Computed values

When LuTl$_{3}$ (No. 221) (r2SCAN-optimized geometry) is calculated with LAK + Boltzmann transport with a constant relaxation time (remark: the same calculation in r2SCAN missed its lab check on Hall coefficients for a constant mean free path), the ordinary low-field Hall coefficient R$_{H}$ at 295 K (negative for electrons) is -2.31 ×10⁻¹⁰ m³/C.
We ran r²SCAN + Boltzmann transport with a constant relaxation time on NaLuPd6O8 (Pm-3) (r2SCAN structure) (remark: this method missed its lab check on Hall coefficients for a constant mean free path; it has a gap, or nearly one, in some functional, so may be no metal) and found that its ordinary low-field Hall coefficient R$_{H}$ at 295 K (negative for electrons) is 27.3 ×10⁻¹⁰ m³/C.
We ran r²SCAN + Boltzmann transport with a constant mean free path on AgBi6S9 (C2/m) (r2SCAN structure, axes b < a < c) (remark: this method missed its lab check; without dispersion, so weakly bound layers or chains may lie too far apart; a component's sign depends on the scattering that is assumed; so anisotropic that a polycrystal's value can lie far from the mean; numerically unsure, as it hardly conducts in one direction) and found that its ordinary R$_{H}$ at 295 K (low-field limit, directional average, negative if electron-like) is -74.4 ×10⁻¹⁰ m³/C.
When Pd3As (I-4) (r2SCAN structure) is calculated with LAK + Boltzmann transport with a constant relaxation time (remark: the same calculation in r2SCAN missed its lab check on Hall coefficients for a constant mean free path; the mean Hall coefficient's sign depends on the scattering that is assumed; so anisotropic that a polycrystal's value can lie far from the mean), the weak-field ordinary Hall coefficient at 295 K with the magnetic field along the a axis is 0.037 ×10⁻¹⁰ m³/C, the low-field ordinary Hall coefficient R$_{H}$ at 295 K for B ∥ c is 2.82 ×10⁻¹⁰ m³/C and the ordinary R$_{H}$ at 295 K (low-field limit, directional average, negative if electron-like) is 0.965 ×10⁻¹⁰ m³/C.
When shandite-type Rh$_{3}$Tl$_{2}$S$_{2}$ (r2SCAN-optimized geometry) is calculated with HSE06 + Boltzmann transport with a constant relaxation time (remark: the same calculation in r2SCAN missed its lab check on Hall coefficients for a constant mean free path), the weak-field ordinary Hall coefficient at 295 K with the magnetic field along the a axis is 4.54 ×10⁻¹⁰ m³/C, the low-field ordinary Hall coefficient R$_{H}$ at 295 K for B ∥ c is 10.2 ×10⁻¹⁰ m³/C and the ordinary R$_{H}$ at 295 K (low-field limit, directional average, negative if electron-like) is 6.41 ×10⁻¹⁰ m³/C.
We ran HSE06 + Boltzmann transport with a constant relaxation time on Y$_{5}$Ge$_{3}$ (No. 193) (r2SCAN-optimized geometry) (remark: the same calculation in r2SCAN missed its lab check on Hall coefficients for a constant mean free path) and found that its weak-field ordinary Hall coefficient at 295 K with the magnetic field along the a axis is -18.1 ×10⁻¹⁰ m³/C, its low-field ordinary Hall coefficient R$_{H}$ at 295 K for B ∥ c is -16.6 ×10⁻¹⁰ m³/C and its ordinary R$_{H}$ at 295 K (low-field limit, directional average, negative if electron-like) is -17.6 ×10⁻¹⁰ m³/C.
When Pt$_{5}$Ga$_{3}$ (No. 65) (structure optimized with r2SCAN, axes chosen so that b > a > c) is calculated with PBEsol + Boltzmann transport with a constant relaxation time (remark: the same calculation in r2SCAN missed its lab check on Hall coefficients for a constant mean free path; the lattice has imaginary phonons at 295 K in one or more functionals; so anisotropic that a polycrystal's value can lie far from the mean), the weak-field ordinary Hall coefficient at 295 K with the magnetic field along the a axis is -0.996 ×10⁻¹⁰ m³/C, the ordinary low-field Hall coefficient R$_{H}$ for B ∥ b at 295 K (negative for electrons) is -1.99 ×10⁻¹⁰ m³/C, the low-field ordinary Hall coefficient R$_{H}$ at 295 K for B ∥ c is -0.454 ×10⁻¹⁰ m³/C and the ordinary R$_{H}$ at 295 K (low-field limit, directional average, negative if electron-like) is -1.15 ×10⁻¹⁰ m³/C.
We ran PBEsol + Boltzmann transport with electron-phonon scattering on LiIr3 (Imm2) (axes a < c < b) (remark: the same calculation in r2SCAN missed its lab check on Hall coefficients for a constant mean free path) and found that its weak-field ordinary Hall coefficient at 295 K with the magnetic field along the a axis is 2.64 ×10⁻¹⁰ m³/C, its ordinary low-field Hall coefficient R$_{H}$ for B ∥ b at 295 K (negative for electrons) is 1.19 ×10⁻¹⁰ m³/C, its low-field ordinary Hall coefficient R$_{H}$ at 295 K for B ∥ c is 2.77 ×10⁻¹⁰ m³/C, its ordinary R$_{H}$ at 295 K (low-field limit, directional average, negative if electron-like) is 2.20 ×10⁻¹⁰ m³/C and its Hall mobility μ$_{H}$ limited by electron-phonon scattering (T = 295 K, from orientationally averaged quantities) is 15 cm²/Vs.
When SrIn4 (C2/m) (r2SCAN structure, axes b < c < a) is calculated with r²SCAN + Boltzmann transport with a constant mean free path (remark: this method missed its lab check; the mean Hall coefficient's sign depends on the scattering that is assumed; the bands' parts of the mean Hall coefficient nearly cancel, so unequal scattering could change even its sign; so anisotropic that a polycrystal's value can lie far from the mean), the ordinary R$_{H}$ at 295 K (low-field limit, directional average, negative if electron-like) is -1.12 ×10⁻¹⁰ m³/C.
We ran r²SCAN + Boltzmann transport with a constant mean free path on Cu2GeS3 (Imm2) (r2SCAN structure, axes a < c < b) (remark: this method missed its lab check; its Fermi surface is small, so slight doping could change this greatly; it has a gap, or nearly one, in some functional, so may be no metal; a component's sign depends on the scattering that is assumed; so anisotropic that a polycrystal's value can lie far from the mean) and found that its weak-field ordinary Hall coefficient at 295 K with the magnetic field along the a axis is -1240 ×10⁻¹⁰ m³/C, its ordinary low-field Hall coefficient R$_{H}$ for B ∥ b at 295 K (negative for electrons) is 369 ×10⁻¹⁰ m³/C, its low-field ordinary Hall coefficient R$_{H}$ at 295 K for B ∥ c is -1090 ×10⁻¹⁰ m³/C and its ordinary R$_{H}$ at 295 K (low-field limit, directional average, negative if electron-like) is -656 ×10⁻¹⁰ m³/C.
We ran HSE06 + Boltzmann transport with a constant mean free path on CsCl-type IrGa (r2SCAN-optimized geometry) (remark: the same calculation in r2SCAN missed its lab check; the mean Hall coefficient's sign depends on the scattering that is assumed) and found that its ordinary low-field Hall coefficient R$_{H}$ at 295 K (negative for electrons) is -0.050 ×10⁻¹⁰ m³/C.
When HgTl (Pm-3m) (r2SCAN structure) is calculated with PBEsol + Boltzmann transport with a constant relaxation time (remark: the same calculation in r2SCAN missed its lab check on Hall coefficients for a constant mean free path), the ordinary low-field Hall coefficient R$_{H}$ at 295 K (negative for electrons) is -2.29 ×10⁻¹⁰ m³/C.
We ran HSE06 + Boltzmann transport with a constant relaxation time on delta′-NbN (P63/mmc) (r2SCAN structure) (remark: the same calculation in r2SCAN missed its lab check on Hall coefficients for a constant mean free path; a component's sign depends on the scattering that is assumed) and found that its weak-field ordinary Hall coefficient at 295 K with the magnetic field along the a axis is 4.30 ×10⁻¹⁰ m³/C, its low-field ordinary Hall coefficient R$_{H}$ at 295 K for B ∥ c is 4.34 ×10⁻¹⁰ m³/C and its ordinary R$_{H}$ at 295 K (low-field limit, directional average, negative if electron-like) is 4.31 ×10⁻¹⁰ m³/C.
When Heusler LuAu$_{2}$In is calculated with PBEsol + Boltzmann transport with electron-phonon scattering (remark: the same calculation in r2SCAN missed its lab check on Hall coefficients for a constant mean free path; may not be converged; the phonons aren't converged), the ordinary low-field Hall coefficient R$_{H}$ at 295 K (negative for electrons) is 0.187 ×10⁻¹⁰ m³/C and the phonon-limited μ$_{H}$(295 K) is 1.1 cm²/Vs.
When ZrNi$_{2}$Si$_{2}$ (No. 139) (r2SCAN-optimized geometry) is calculated with HSE06 + Boltzmann transport with a constant relaxation time (remark: the same calculation in r2SCAN missed its lab check on Hall coefficients for a constant mean free path), the weak-field ordinary Hall coefficient at 295 K with the magnetic field along the a axis is 1.51 ×10⁻¹⁰ m³/C, the low-field ordinary Hall coefficient R$_{H}$ at 295 K for B ∥ c is 0.408 ×10⁻¹⁰ m³/C and the ordinary R$_{H}$ at 295 K (low-field limit, directional average, negative if electron-like) is 1.14 ×10⁻¹⁰ m³/C.
We ran PBEsol + Boltzmann transport with a constant mean free path on Mo$_{2}$GaC MAX phase (r2SCAN-optimized geometry) (remark: the same calculation in r2SCAN missed its lab check; the mean Hall coefficient's sign depends on the scattering that is assumed; so anisotropic that a polycrystal's value can lie far from the mean) and found that its weak-field ordinary Hall coefficient at 295 K with the magnetic field along the a axis is -0.711 ×10⁻¹⁰ m³/C, its low-field ordinary Hall coefficient R$_{H}$ at 295 K for B ∥ c is 0.444 ×10⁻¹⁰ m³/C and its ordinary R$_{H}$ at 295 K (low-field limit, directional average, negative if electron-like) is -0.326 ×10⁻¹⁰ m³/C.